Relaxed structures from a DFT study of one He atom in amorphous Y2O3

They can include metastable forms, forms that only their symmetry keeps from distorting, and reference structures, such as a clean host or a free molecule. Many lattices were held, and may come from another functional. Learned potentials proposed many of the starting structures, and made any amorphous part.

A cell of the film with one added He (1 He, 63 O and 42 Y atoms), relaxed in r2SCAN+rVV10:
106
Lattice="11.4549 0.092 0.0889 0.0923 11.5717 -0.1249 0.0897 -0.1228 11.455" pbc="T T T"
Y 5.284 8.977 0.087
O 0.726 0.814 0.261
O 4.138 1.644 0.265
Y 2.937 5.988 0.425
O 6.666 10.871 0.405
O 7.105 5.203 0.453
Y 11.218 8.152 0.518
O 9.582 6.478 0.594
O 9.288 0.492 0.715
O 6.959 2.179 1.002
O 10.211 3.526 0.959
O 7.278 8.266 1.026
O 3.987 10.575 1.094
O 0.974 6.48 1.257
Y 5.468 3.788 1.459
Y 8.489 10.096 1.5
O 4.136 7.707 1.577
Y 5.292 0.612 1.877
Y 8.846 2.162 2.172
O 3.67 4.896 2.201
Y 0.307 11.545 2.193
Y 11.051 5.24 2.29
Y 7.79 6.527 2.267
O 10.586 9.54 2.295
Y 3.341 9.476 2.795
O 0.932 2.156 3.042
O 4.416 2.274 3.094
O 6.478 4.863 3.166
He 1.41 7.912 3.168
O 9.758 6.658 3.409
Y 4.694 6.414 3.484
O 1.685 10.578 3.518
O 9.906 0.731 3.59
O 4.943 10.844 3.63
O 7.215 1.696 3.713
Y 2.618 3.589 3.652
O 7.991 9.903 3.733
O 9.519 3.724 3.828
O 6.571 7.441 3.978
O 0.798 5.15 4.1
Y 9.911 8.757 4.373
O 3.719 8.223 4.566
Y 11.05 2.277 4.772
Y 7.385 3.68 4.753
O 3.577 5.285 4.917
Y 5.959 9.279 4.865
Y 8.169 0.208 4.963
Y 4.636 1.218 5.034
Y 10.348 5.484 5.419
O 0.4 8.521 5.48
O 2.963 2.673 5.63
Y 1.963 6.713 5.556
Y 1.779 10.242 5.729
O 0.427 0.507 6.008
O 5.8 2.872 6.012
O 9.306 7.369 5.999
O 6.419 11.463 6.141
O 9.274 10.255 6.282
O 3.248 0.16 6.431
O 8.463 4.714 6.443
O 11.285 3.468 6.544
O 8.807 1.722 6.626
Y 4.1 4.292 6.861
O 0.206 6.175 6.965
O 6.077 8.71 7.055
Y 7.631 6.717 7.241
Y 1.766 1.824 7.311
O 2.918 6.186 7.382
O 2.968 9.141 7.392
Y 10.33 0.221 7.565
O 5.673 5.775 7.642
Y 10.671 8.209 7.606
Y 6.751 1.929 7.752
Y 7.625 10.156 7.822
Y 9.69 3.526 7.982
Y 4.339 10.908 8.018
O 2.463 3.617 8.287
Y 4.463 7.525 8.26
O 0.212 10.057 8.287
O 8.607 8.341 8.474
O 5.262 3.228 8.664
Y 1.274 5.48 8.868
O 6.186 0.157 8.991
O 11.239 1.601 9.023
O 9.01 11.364 9.127
O 2.891 0.831 9.152
O 8.322 5.684 9.184
Y 1.862 8.812 9.346
O 7.999 2.836 9.492
O 0.149 7.421 9.53
O 10.861 4.335 9.633
Y 6.233 4.975 9.698
O 2.917 6.939 9.928
O 6.079 7.422 9.941
O 3.98 9.702 9.863
Y 3.642 2.865 10.056
Y 8.321 7.56 10.503
Y 10.832 11.031 10.451
Y 7.54 0.794 10.711
Y 0.347 2.654 10.802
O 1.922 4.076 10.935
Y 9.071 4.496 10.965
Y 2.915 11.427 11.047
O 4.66 4.516 11.077
O 9.638 9.25 11.126
O 1.171 9.688 11.231

A cell of the film with one added He (1 He, 63 O and 42 Y atoms), relaxed in r2SCAN+rVV10:
106
Lattice="11.4549 0.092 0.0889 0.0923 11.5717 -0.1249 0.0897 -0.1228 11.455" pbc="T T T"
Y 5.294 9.031 0.088
O 0.738 0.903 0.302
O 4.128 1.714 0.289
Y 2.943 6.054 0.435
O 6.662 10.921 0.422
O 7.11 5.259 0.465
Y 11.235 8.233 0.549
O 9.612 6.52 0.621
O 9.28 0.549 0.712
O 6.96 2.231 1.011
O 10.244 3.584 0.982
O 7.29 8.318 1.032
O 3.98 10.619 1.107
O 1.016 6.609 1.363
Y 5.448 3.82 1.47
Y 8.496 10.149 1.517
He 1.391 3.706 1.616
O 4.167 7.734 1.573
Y 5.287 0.65 1.898
Y 8.847 2.207 2.179
O 3.642 4.915 2.21
Y 11.024 5.358 2.298
Y 7.765 6.581 2.283
O 10.568 9.573 2.312
Y 0.24 0.022 2.364
Y 3.331 9.479 2.788
O 4.417 2.309 3.118
O 0.989 2.015 3.215
O 6.462 4.898 3.173
O 9.721 6.705 3.439
Y 4.672 6.431 3.491
O 1.662 10.521 3.53
O 9.881 0.756 3.586
O 4.926 10.866 3.643
O 7.203 1.727 3.717
Y 2.613 3.597 3.704
O 7.978 9.93 3.748
O 9.507 3.759 3.837
O 6.541 7.471 3.981
O 0.774 5.149 4.107
Y 9.919 8.8 4.39
O 3.677 8.232 4.567
Y 11.002 2.29 4.819
Y 7.378 3.716 4.755
O 3.566 5.3 4.929
Y 5.952 9.309 4.871
Y 8.158 0.238 4.97
Y 4.647 1.245 5.053
Y 10.333 5.52 5.432
O 0.403 8.535 5.492
Y 1.945 6.732 5.551
O 3.001 2.704 5.663
Y 1.787 10.259 5.734
O 0.426 0.519 6.029
O 5.812 2.907 6.03
O 9.304 7.408 6.017
O 6.417 11.498 6.155
O 9.272 10.294 6.291
O 3.246 0.189 6.438
O 8.457 4.748 6.455
O 8.821 1.758 6.621
O 11.3 3.479 6.579
Y 4.112 4.332 6.875
O 0.194 6.195 6.974
O 6.089 8.739 7.056
Y 1.771 1.858 7.305
Y 7.633 6.76 7.26
O 2.917 6.234 7.384
O 2.979 9.188 7.411
Y 10.33 0.249 7.581
Y 10.678 8.237 7.626
O 5.674 5.82 7.658
Y 6.766 1.976 7.768
Y 7.625 10.193 7.833
Y 9.691 3.574 7.998
Y 4.337 10.963 8.036
O 2.476 3.652 8.273
Y 4.462 7.573 8.262
O 0.209 10.091 8.305
O 8.616 8.382 8.49
O 5.281 3.278 8.687
Y 1.293 5.524 8.878
O 6.187 0.206 9
O 11.227 1.624 9.062
O 9.004 11.402 9.138
O 2.886 0.886 9.166
O 8.328 5.725 9.205
Y 1.865 8.87 9.36
O 8.02 2.871 9.506
O 0.167 7.462 9.548
O 10.851 4.385 9.64
Y 6.232 5.043 9.721
O 2.936 7.004 9.94
O 6.094 7.477 9.945
O 3.982 9.764 9.878
Y 3.646 2.925 10.052
Y 8.343 7.607 10.52
Y 10.836 11.104 10.468
Y 7.54 0.838 10.724
Y 0.356 2.718 10.781
O 1.916 4.192 10.85
Y 9.071 4.533 10.986
O 4.656 4.571 11.093
O 9.649 9.305 11.14
Y 2.821 -0.083 11.191
O 1.173 9.765 11.241

A cell of the film with one added He (1 He, 63 O and 42 Y atoms), relaxed in r2SCAN+rVV10:
106
Lattice="11.4605 0.2655 0.0945 0.2655 11.884 0.126 0.0944 0.126 11.3829" pbc="T T T"
O 10.149 7.99 0.409
O 10.34 11.262 0.382
O 7.191 8.746 0.518
Y 3.49 6.962 0.619
O 1.415 7.475 0.613
O 9.974 2.421 0.694
O 10.627 5.07 0.711
O 7.304 3.066 0.836
O 1.399 2.034 0.918
O 7.744 5.728 1.06
Y 2.857 0.404 1.183
Y 6.135 1.284 1.305
O 4.72 5.181 1.318
Y 0.26 9.425 1.265
Y 3.054 3.69 1.462
O 7.158 11.073 1.8
Y 11.042 1.042 2
Y 9.075 3.993 1.999
Y 0.316 6.143 2.013
Y 8.523 7.685 1.975
Y 5.459 9.392 2.026
O 1.486 11.012 1.97
O 4.153 1.925 2.208
O 3.866 7.89 2.613
O 1.608 4.619 2.915
Y 6.136 5.501 2.926
O 4.213 11.12 2.882
O 0.39 8.195 3.086
O 9.839 6.16 3.158
O 6.571 7.591 3.218
O 6.72 1.311 3.428
O 10.256 11.42 3.478
O 8.71 9.064 3.636
O 1.016 0.926 3.748
O 10.165 2.701 3.709
Y 8.043 11.24 3.836
O 7.791 4.417 3.877
Y 2.296 10.74 4.095
Y 4.571 1.208 4.28
Y 0.925 3.108 4.391
O 4.678 5.305 4.414
Y 3.634 7.213 4.644
Y 10.597 9.266 4.713
Y 7.67 2.534 5.031
Y 10.62 0.781 5.137
O 6.391 10.392 5.108
O 2.887 2.598 5.196
Y 9.424 5.376 5.151
Y 7.231 8.308 5.231
O 0.48 10.539 5.518
O 2.9 9.115 5.622
O 8.492 0.597 5.689
O 5.689 2.523 5.697
O 3.589 11.781 5.656
O 11.375 4.822 5.985
Y 4.238 4.058 6.134
O 5.247 7.91 6.092
O 8.828 9.633 6.297
O 0.323 1.777 6.406
O 2.87 5.937 6.448
O 11.292 8.015 6.423
O 8.32 6.711 6.504
O 8.787 3.744 6.606
Y 4.805 10.196 6.584
Y 2.354 1.225 6.979
Y 1.307 9.392 7.151
Y 0.862 6.006 7.273
Y 7.991 11.301 7.597
Y 10.754 3.445 7.817
O 5.225 5.103 7.817
Y 4.186 7.082 7.889
Y 9.456 8.303 7.876
O 5.867 11.776 7.921
Y 7.43 4.87 7.979
O 3.655 2.598 8.085
O 2.152 11.198 8.257
O 2.049 7.643 8.488
O 4.744 9.111 8.594
O 1.102 4.198 8.669
O 11.042 9.708 8.73
O 10.705 6.839 9.014
O 7.913 9.491 9.131
O 9.249 12.1 9.198
Y 5.295 1.546 9.31
O 6.872 3.209 9.31
Y 3.317 4.37 9.43
O 11.063 2.023 9.503
O 9.415 4.25 9.506
O 7.413 6.37 9.617
Y 11.408 11.695 9.716
He 2.085 1.616 9.821
Y 3.458 10.303 9.941
O 4.578 6.403 10.081
Y 0.547 7.945 10.061
Y 6.293 8.259 10.076
Y 8.697 2.209 10.303
Y 9.38 6.146 10.636
O 6.958 0.762 10.71
O 1.407 9.991 10.682
O 4.503 3.206 10.843
Y 0.325 3.392 10.848
O 4.279 12.079 10.845
Y 6.229 4.703 11.03
Y 8.353 10.77 11.132
O 2.151 4.871 11.242
O 4.566 9.019 11.446

A cell of the film with one added He (1 He, 63 O and 42 Y atoms), relaxed in r2SCAN+rVV10:
106
Lattice="11.4605 0.2655 0.0945 0.2655 11.884 0.126 0.0944 0.126 11.3829" pbc="T T T"
O 10.152 7.975 0.409
O 10.344 11.262 0.385
O 7.197 8.755 0.524
Y 3.496 6.982 0.629
O 1.418 7.474 0.615
O 9.976 2.413 0.676
O 10.634 5.059 0.712
O 1.405 2.032 0.895
O 7.308 3.069 0.855
O 7.749 5.727 1.056
Y 2.852 0.413 1.178
Y 6.13 1.297 1.318
O 4.712 5.197 1.333
Y 0.26 9.42 1.268
Y 3.055 3.697 1.458
O 7.158 11.087 1.795
Y 11.042 1.031 1.982
Y 9.089 3.988 1.999
Y 0.317 6.136 2.009
Y 8.522 7.679 1.973
Y 5.464 9.404 2.037
O 1.494 11.005 1.96
O 4.148 1.935 2.217
O 3.852 7.927 2.621
O 1.606 4.612 2.915
Y 6.144 5.486 2.932
O 4.219 11.135 2.881
O 0.383 8.186 3.084
O 9.839 6.153 3.157
O 6.564 7.579 3.218
O 6.712 1.309 3.435
O 10.261 11.402 3.457
O 8.701 9.059 3.635
O 1.025 0.922 3.728
O 10.165 2.683 3.692
Y 8.043 11.238 3.836
O 7.803 4.409 3.878
Y 2.305 10.734 4.089
Y 4.559 1.212 4.289
Y 0.926 3.098 4.388
O 4.682 5.306 4.418
Y 3.646 7.219 4.645
Y 10.592 9.259 4.707
Y 7.674 2.53 5.021
Y 10.624 0.769 5.114
O 6.378 10.384 5.093
O 2.877 2.597 5.218
Y 9.425 5.379 5.156
Y 7.225 8.306 5.23
O 0.481 10.529 5.505
O 2.902 9.115 5.625
O 8.499 0.573 5.655
O 5.686 2.539 5.687
O 3.58 11.783 5.668
O 11.374 4.815 5.983
Y 4.226 4.063 6.131
O 5.25 7.909 6.103
O 8.816 9.625 6.304
O 0.311 1.771 6.385
O 2.87 5.947 6.438
O 11.278 8.009 6.42
O 8.312 6.708 6.506
O 8.781 3.751 6.611
Y 4.804 10.2 6.59
Y 2.33 1.219 7.006
Y 1.299 9.385 7.145
Y 0.865 6.006 7.266
He 7.394 1.785 7.54
Y 7.996 11.29 7.607
Y 10.768 3.442 7.81
O 5.21 5.098 7.824
Y 4.182 7.085 7.895
Y 9.451 8.295 7.882
O 5.861 11.764 7.933
Y 7.419 4.889 7.98
O 3.629 2.582 8.122
O 2.142 11.181 8.252
O 2.048 7.64 8.486
O 4.742 9.109 8.6
O 1.112 4.216 8.655
O 11.038 9.704 8.729
O 10.706 6.833 9.012
O 7.917 9.508 9.137
O 9.26 12.126 9.203
Y 5.269 1.546 9.334
O 6.861 3.266 9.362
Y 3.317 4.37 9.436
O 11.179 2.012 9.479
O 9.448 4.226 9.514
O 7.435 6.389 9.606
Y 11.423 11.695 9.717
Y 3.449 10.307 9.937
O 4.596 6.417 10.093
Y 0.548 7.94 10.061
Y 6.295 8.27 10.081
Y 8.682 2.223 10.322
Y 9.394 6.134 10.636
O 3.972 0.223 10.692
O 6.946 0.774 10.711
O 1.405 9.978 10.681
Y 0.341 3.386 10.828
O 4.5 3.213 10.864
Y 6.228 4.72 11.039
Y 8.355 10.783 11.139
O 2.15 4.879 11.239
O 4.572 9.041 11.451

A cell of the film with one added He (1 He, 63 O and 42 Y atoms), relaxed in r2SCAN+rVV10:
106
Lattice="11.4605 0.2655 0.0945 0.2655 11.884 0.126 0.0944 0.126 11.3829" pbc="T T T"
O 10.161 7.948 0.413
O 10.351 11.238 0.418
O 7.201 8.757 0.532
Y 3.504 6.996 0.643
O 1.426 7.464 0.615
O 9.967 2.392 0.66
O 10.625 5.036 0.702
O 7.298 3.072 0.836
O 1.398 2.019 0.873
O 7.743 5.724 1.054
Y 2.851 0.41 1.177
Y 6.129 1.299 1.332
O 4.711 5.198 1.328
Y 0.27 9.399 1.277
Y 3.05 3.696 1.437
O 7.163 11.09 1.815
Y 11.043 1.022 1.968
Y 9.084 3.972 1.993
Y 0.309 6.12 1.991
Y 8.525 7.672 1.975
O 1.5 10.99 1.964
Y 5.475 9.41 2.051
O 4.145 1.942 2.211
O 3.85 7.947 2.633
O 1.616 4.614 2.898
Y 6.149 5.477 2.929
O 4.231 11.147 2.88
O 9.832 6.134 3.143
O 0.364 8.16 3.083
O 6.566 7.569 3.225
O 6.709 1.313 3.454
O 10.251 11.413 3.463
O 8.701 9.06 3.637
O 1.042 0.926 3.708
O 10.181 2.678 3.671
O 7.801 4.392 3.877
Y 8.039 11.242 3.852
Y 2.321 10.734 4.088
Y 4.551 1.223 4.292
Y 0.936 3.105 4.377
O 4.695 5.306 4.426
Y 3.661 7.22 4.652
Y 10.595 9.267 4.705
Y 10.635 0.787 5.083
Y 7.661 2.529 5.055
Y 9.419 5.378 5.144
O 6.371 10.375 5.08
O 2.887 2.603 5.208
Y 7.23 8.306 5.232
O 0.501 10.53 5.473
O 2.915 9.116 5.634
O 8.51 0.6 5.702
O 5.681 2.53 5.725
O 3.585 11.788 5.674
O 11.372 4.835 5.966
Y 4.225 4.067 6.141
O 5.259 7.909 6.112
O 0.327 1.812 6.342
O 8.819 9.647 6.308
O 2.874 5.951 6.443
O 11.281 8.027 6.424
O 8.318 6.712 6.503
O 8.785 3.752 6.608
Y 4.812 10.204 6.59
Y 2.32 1.226 7.003
Y 1.301 9.393 7.142
Y 0.86 6.015 7.253
He 10.833 11.942 7.459
Y 7.999 11.31 7.636
Y 10.767 3.449 7.794
O 5.206 5.101 7.838
Y 4.184 7.094 7.901
Y 9.452 8.305 7.882
O 5.885 11.785 7.922
Y 7.418 4.876 7.972
O 3.612 2.59 8.117
O 2.136 11.185 8.254
O 2.048 7.648 8.481
O 1.1 4.221 8.641
O 4.751 9.121 8.603
O 11.041 9.702 8.746
O 10.7 6.833 9.006
O 7.914 9.502 9.142
Y 5.266 1.554 9.319
O 6.863 3.222 9.311
O 9.225 12.104 9.285
O 11.177 1.993 9.442
Y 3.3 4.379 9.426
O 9.442 4.219 9.506
O 7.422 6.372 9.61
Y 11.421 11.68 9.767
Y 3.444 10.305 9.938
O 4.587 6.432 10.1
Y 0.549 7.928 10.06
Y 6.298 8.27 10.088
Y 8.656 2.216 10.308
Y 9.389 6.126 10.633
O 3.947 0.23 10.678
O 6.911 0.772 10.732
O 1.407 9.967 10.69
O 4.5 3.231 10.846
Y 0.328 3.37 10.81
Y 6.216 4.723 11.027
O 2.128 4.865 11.224
Y 8.346 10.792 11.156
O 4.579 9.051 11.461

A cell of the film with one added He (1 He, 63 O and 42 Y atoms), relaxed in r2SCAN+rVV10:
106
Lattice="11.4605 0.2655 0.0945 0.2655 11.884 0.126 0.0944 0.126 11.3829" pbc="T T T"
O 10.167 7.999 0.397
O 10.37 11.281 0.378
O 7.215 8.765 0.521
Y 3.517 7.001 0.613
O 1.438 7.495 0.599
O 10.003 2.432 0.667
O 10.646 5.081 0.684
O 7.328 3.079 0.816
O 1.432 2.049 0.885
O 7.759 5.739 1.037
Y 2.876 0.426 1.155
Y 6.154 1.306 1.298
O 4.739 5.209 1.291
Y 0.284 9.437 1.258
Y 3.078 3.717 1.456
O 7.186 11.1 1.791
Y 11.063 1.05 1.977
Y 9.102 4.007 1.979
Y 0.336 6.15 1.984
Y 8.54 7.684 1.965
Y 5.487 9.42 2.035
O 1.513 11.027 1.955
O 4.173 1.949 2.198
O 3.886 7.934 2.607
O 1.603 4.615 2.892
Y 6.142 5.495 2.908
O 4.237 11.153 2.863
O 9.863 6.163 3.135
O 0.406 8.2 3.072
O 6.591 7.574 3.223
O 6.731 1.326 3.425
O 10.274 11.428 3.459
O 8.729 9.075 3.619
O 1.037 0.942 3.726
O 10.178 2.704 3.689
O 7.817 4.428 3.848
Y 8.06 11.256 3.83
Y 2.33 10.761 4.079
Y 4.582 1.24 4.276
O 4.605 5.278 4.332
Y 0.937 3.115 4.376
Y 3.665 7.232 4.631
Y 10.619 9.283 4.694
Y 7.694 2.553 5.014
O 6.383 10.38 5.045
Y 10.638 0.79 5.113
Y 9.456 5.398 5.135
O 2.891 2.61 5.206
Y 7.264 8.328 5.218
O 0.51 10.554 5.494
O 2.94 9.138 5.614
O 8.509 0.617 5.676
O 5.706 2.582 5.68
O 3.613 11.802 5.656
He 6.537 5.326 5.797
O 11.399 4.838 5.973
Y 4.217 4.081 6.118
O 5.287 7.884 6.092
O 8.842 9.674 6.284
O 0.324 1.792 6.379
O 2.89 5.973 6.431
O 11.319 8.045 6.409
O 8.395 6.761 6.487
O 8.799 3.774 6.591
Y 4.836 10.213 6.567
Y 2.342 1.228 6.99
Y 1.329 9.408 7.132
Y 0.883 6.032 7.257
Y 8.035 11.337 7.61
Y 10.785 3.465 7.802
O 5.178 5.076 7.874
Y 4.201 7.1 7.896
Y 9.48 8.331 7.86
O 5.907 11.801 7.89
Y 7.438 4.862 7.983
O 3.631 2.583 8.107
O 2.161 11.202 8.247
O 2.072 7.667 8.481
O 1.125 4.242 8.647
O 4.773 9.135 8.58
O 11.069 9.736 8.717
O 10.723 6.862 8.998
O 7.946 9.526 9.135
O 9.298 12.159 9.192
Y 5.299 1.556 9.298
O 6.894 3.215 9.297
Y 3.338 4.374 9.418
O 11.2 2.04 9.473
O 9.436 4.248 9.484
O 7.437 6.387 9.589
Y 11.457 11.721 9.711
Y 3.471 10.319 9.926
Y 0.564 7.966 10.049
O 4.621 6.465 10.09
Y 6.315 8.286 10.073
Y 8.706 2.226 10.301
Y 9.404 6.157 10.613
O 3.995 0.235 10.67
O 6.97 0.768 10.698
O 1.43 10.002 10.677
O 4.536 3.225 10.838
Y 0.368 3.404 10.825
Y 6.243 4.732 11.014
Y 8.383 10.787 11.14
O 2.177 4.897 11.235
O 4.595 9.067 11.445

A cell of the film with one added He (1 He, 63 O and 42 Y atoms), relaxed in r2SCAN+rVV10:
106
Lattice="11.4605 0.2655 0.0945 0.2655 11.884 0.126 0.0944 0.126 11.3829" pbc="T T T"
O 10.105 7.951 0.381
O 10.304 11.258 0.381
O 7.164 8.762 0.545
O 1.382 7.476 0.609
O 9.931 2.4 0.666
O 10.574 5.043 0.684
Y 3.461 7 0.655
O 7.255 3.08 0.835
O 1.361 2.009 0.869
O 7.699 5.733 1.052
Y 2.809 0.401 1.175
Y 6.085 1.304 1.312
O 4.666 5.198 1.331
Y 11.669 9.687 1.348
Y 3.008 3.69 1.434
O 7.115 11.099 1.802
Y 11.003 1.031 1.981
Y 9.043 3.977 1.992
Y 0.254 6.115 1.958
Y 8.495 7.675 1.981
O 1.453 10.987 1.975
Y 5.435 9.414 2.057
O 4.101 1.936 2.205
O 3.792 7.955 2.65
O 1.534 4.569 2.861
Y 6.116 5.463 2.921
O 4.187 11.147 2.885
O 9.786 6.112 3.131
O 11.64 8.429 3.111
O 6.506 7.558 3.241
O 6.662 1.326 3.439
O 10.2 11.42 3.467
O 8.63 9.072 3.634
O 0.994 0.923 3.722
O 10.137 2.677 3.68
Y 7.984 11.253 3.841
O 7.764 4.389 3.877
Y 2.286 10.743 4.096
Y 4.511 1.229 4.287
Y 0.889 3.097 4.371
O 4.665 5.287 4.429
He 1.372 6.574 4.496
Y 3.712 7.235 4.678
Y 10.531 9.291 4.701
Y 10.582 0.782 5.112
Y 7.619 2.53 5.051
Y 9.387 5.371 5.142
O 6.323 10.379 5.074
O 2.842 2.609 5.215
Y 7.203 8.312 5.239
O 0.453 10.54 5.492
O 2.884 9.116 5.628
O 8.457 0.594 5.689
O 5.642 2.521 5.729
O 3.55 11.793 5.675
O 11.347 4.831 5.966
Y 4.192 4.062 6.156
O 5.251 7.922 6.154
O 8.776 9.642 6.303
O 0.272 1.78 6.375
O 11.248 8.032 6.41
O 2.872 5.951 6.48
O 8.292 6.71 6.498
O 8.751 3.748 6.6
Y 4.78 10.216 6.603
Y 2.284 1.226 7.005
Y 1.266 9.393 7.136
Y 0.838 6.018 7.258
Y 7.974 11.318 7.622
Y 10.73 3.452 7.797
O 5.18 5.093 7.857
Y 4.159 7.093 7.93
Y 9.422 8.306 7.875
O 5.853 11.791 7.92
Y 7.392 4.875 7.975
O 3.577 2.588 8.12
O 2.11 11.188 8.252
O 2.015 7.656 8.485
O 1.066 4.226 8.64
O 4.717 9.13 8.619
O 11.005 9.716 8.722
O 10.672 6.837 8.997
O 7.889 9.513 9.152
O 9.23 12.144 9.205
Y 5.24 1.557 9.312
O 6.831 3.221 9.312
Y 3.262 4.377 9.425
O 11.146 2.016 9.458
O 9.393 4.23 9.49
O 7.381 6.385 9.603
Y 11.392 11.702 9.715
Y 3.411 10.311 9.945
O 4.551 6.436 10.114
Y 0.51 7.944 10.052
Y 6.267 8.28 10.098
Y 8.636 2.22 10.299
Y 9.346 6.139 10.622
O 3.937 0.229 10.691
O 6.905 0.77 10.712
O 1.367 9.984 10.675
O 4.466 3.229 10.844
Y 0.296 3.373 10.816
Y 6.174 4.729 11.021
Y 8.314 10.788 11.149
O 2.089 4.869 11.223
O 4.54 9.053 11.474

A cell of the film with one added He (1 He, 63 O and 42 Y atoms), relaxed in r2SCAN+rVV10:
106
Lattice="11.5932 -0.1569 -0.0326 -0.1569 11.7112 -0.0933 -0.0327 -0.0933 11.6303" pbc="T T T"
Y 3.549 4.789 0.202
O 8.425 5.633 0.22
O 4.163 0.883 0.366
O 6.295 10.746 0.555
O 0.839 0.318 0.735
Y 10.044 7.064 0.651
O 3.031 9.292 0.651
O 5.557 7.795 0.806
O 8.726 8.844 0.965
Y 10.527 1.739 1.088
Y 7.396 3.916 1.219
O 0.19 8.758 1.184
Y 2.447 1.919 1.48
O 2.514 6.445 1.52
O 6.665 1.864 1.876
Y 1.678 10.481 1.929
O 3.588 3.651 2.055
O 10.887 5.786 2.057
O 9.211 3.193 2.218
Y 3.921 8 2.216
Y 5.315 0.029 2.389
Y 7.03 8.461 2.382
O 0.484 2.603 2.646
Y 9.993 10.026 2.567
O 9.751 0.503 2.871
Y 0.772 7.249 2.886
O 3.212 0.288 3.031
O 5.292 9.518 3.342
Y 10.78 4.192 3.491
O 0.287 10.894 3.519
O 7.407 6.778 3.642
Y 3.11 4.876 3.705
O 2.269 8.822 3.669
Y 8.016 1.883 3.797
O 8.276 9.562 3.786
O 4.368 6.656 3.908
O 10.762 8.248 3.853
O 6.187 0.522 4.291
Y 11.473 1.03 4.328
O 1.149 5.559 4.325
O 7.427 3.752 4.776
O 10.015 2.577 5.028
Y 6.107 5.543 5.061
Y 9.026 7.48 5.091
Y 6.702 10.377 5.143
O 10.196 5.518 5.187
O 4.286 4.19 5.311
Y 0.477 9.543 5.349
Y 3.543 0.245 5.364
Y 3.84 8.34 5.41
O 1.765 1.721 5.567
O 10.816 11.158 5.937
O 4.756 10.24 6.244
Y 8.959 4.147 6.375
Y 0.474 6.201 6.405
O 1.962 10.76 6.419
O 7.762 6.037 6.468
O 7.924 8.936 6.517
O 5.061 7.063 6.665
O 2.093 7.949 6.665
O 10.787 8.045 6.679
O 7.681 0.023 6.77
He 6.282 2.588 6.848
Y 3.099 3.232 6.881
O 4.089 1.245 7.186
Y 9.228 10.588 7.332
Y 0.853 0.732 7.443
O 1.932 5.068 7.487
Y 6.919 7.505 7.88
Y 5.813 0.127 8.047
O 10.783 5.184 8.114
O 8.3 3.451 8.444
Y 3.685 6.199 8.382
Y 2.503 9.685 8.352
O 1.671 2.443 8.465
O 10.618 0.359 8.643
O 4.142 3.992 8.641
Y 10.526 7.616 8.833
O 5.823 6.007 9.119
O 1.551 11.535 9.165
O 4.197 10.873 9.291
Y 6.147 3.805 9.374
O 8.541 6.79 9.414
O 9.64 9.558 9.355
Y 0.982 4.178 9.503
Y 9.108 1.593 9.595
O 5.416 1.775 9.552
O 3.436 8.113 9.625
O 0.724 8.976 9.612
O 7.484 0.03 9.657
Y 3.252 1.373 9.802
Y 9.446 4.766 9.909
O 6.56 8.715 9.878
O 2.381 5.717 10.258
Y 11.381 10.826 10.284
O 10.666 2.999 10.541
O 11.195 6.334 10.602
Y 8.066 10.074 10.819
Y 6.728 6.685 10.927
Y 4.724 9.476 10.869
O 7.726 2.768 11.008
Y 1.671 7.625 11.09
O 2.315 2.969 11.169
O 9.68 0.098 11.368
Y 6.303 1.038 11.377
O 5.688 4.639 11.502

A cell of the film with one added He (1 He, 63 O and 42 Y atoms), relaxed in r2SCAN+rVV10:
106
Lattice="11.5932 -0.1569 -0.0326 -0.1569 11.7112 -0.0933 -0.0327 -0.0933 11.6303" pbc="T T T"
Y 3.54 4.786 0.195
O 8.43 5.627 0.209
O 4.156 0.887 0.362
O 6.289 10.749 0.543
Y 10.042 7.065 0.643
O 3.03 9.302 0.648
O 0.828 0.318 0.735
O 5.556 7.788 0.812
O 8.719 8.838 0.969
Y 10.515 1.725 1.101
Y 7.43 3.896 1.185
O 0.185 8.76 1.181
Y 2.429 1.921 1.486
O 2.509 6.457 1.516
O 6.667 1.864 1.873
Y 1.672 10.484 1.927
O 3.522 3.666 2.054
O 10.874 5.791 2.06
O 9.207 3.191 2.235
Y 3.915 8.01 2.216
Y 5.313 0.027 2.377
Y 7.028 8.445 2.394
O 0.47 2.595 2.649
Y 9.987 10.023 2.571
He 5.766 4.596 2.77
O 9.74 0.5 2.881
Y 0.762 7.257 2.883
O 3.21 0.289 3.022
O 5.292 9.52 3.338
Y 10.779 4.195 3.498
O 0.283 10.897 3.517
Y 3.095 4.901 3.706
O 7.405 6.778 3.67
O 2.263 8.829 3.67
Y 7.999 1.886 3.822
O 8.273 9.557 3.788
O 4.365 6.674 3.913
O 10.762 8.254 3.86
O 6.17 0.514 4.283
Y 11.469 1.031 4.334
O 1.137 5.568 4.324
O 7.395 3.72 4.854
O 10.013 2.579 5.031
Y 6.101 5.55 5.098
Y 9.027 7.479 5.101
Y 6.704 10.377 5.14
O 10.19 5.516 5.191
Y 3.567 0.253 5.346
O 4.273 4.218 5.306
Y 0.487 9.549 5.348
Y 3.842 8.347 5.41
O 1.773 1.719 5.569
O 10.823 11.158 5.939
O 4.764 10.241 6.243
Y 8.952 4.14 6.385
Y 0.47 6.203 6.406
O 1.979 10.77 6.42
O 7.769 6.044 6.487
O 7.925 8.942 6.523
O 5.064 7.069 6.67
O 2.097 7.951 6.669
O 10.795 8.049 6.681
O 7.695 0.034 6.751
Y 3.116 3.232 6.873
O 4.186 1.293 7.112
Y 9.232 10.591 7.329
Y 0.859 0.731 7.441
O 1.929 5.066 7.482
Y 6.921 7.514 7.89
Y 5.827 0.14 8.031
O 10.783 5.182 8.112
Y 2.504 9.685 8.349
O 8.286 3.446 8.442
Y 3.679 6.204 8.38
O 1.697 2.432 8.46
O 10.625 0.357 8.643
O 4.137 4.004 8.643
Y 10.527 7.621 8.833
O 5.82 6.01 9.122
O 1.553 11.533 9.167
O 4.2 10.879 9.279
Y 6.139 3.805 9.364
O 8.543 6.796 9.421
O 9.639 9.56 9.355
Y 0.99 4.168 9.492
O 7.487 0.028 9.649
Y 9.111 1.59 9.588
O 5.406 1.776 9.551
O 3.435 8.114 9.625
O 0.724 8.978 9.612
Y 3.25 1.364 9.828
Y 9.45 4.767 9.894
O 6.558 8.711 9.885
O 2.375 5.717 10.255
Y 11.379 10.825 10.283
O 10.666 3 10.527
O 11.196 6.339 10.599
Y 8.064 10.071 10.82
Y 6.723 6.679 10.931
Y 4.722 9.479 10.861
O 7.734 2.748 10.993
Y 1.669 7.625 11.09
O 2.307 2.966 11.165
O 9.677 0.094 11.368
Y 6.3 1.035 11.368
O 5.686 4.625 11.5
